Computed values

1. CaPtAl₂ in Cmcm, No. 63: r2SCAN elastic stiffness C44 38.3 GPa, elastic stiffness C55 78.4 GPa, elastic stiffness C66 38.8 GPa
2. TiTaGeC in P6₃mc, No. 186: r2SCAN L* (CIELAB colour) 74, CIE a* 3, b* 2, C*ab 3
3. BiMnO(PO₄) in P1̄, No. 2: r²SCAN+U shear modulus of elasticity 33.3 GPa, modulus of elasticity 85.9 GPa, Poisson ratio 0.29, mass per unit volume 5.91 g/cm³, inverse volume compressibility 63.5 GPa, universal elastic anisotropy index 2.3
4. Sb₃O₄F in P2₁/c, No. 14, Mössbauer hyperfine parameters of 121Sb: r2SCAN average isomer shift relative to InSb -3.81 mm/s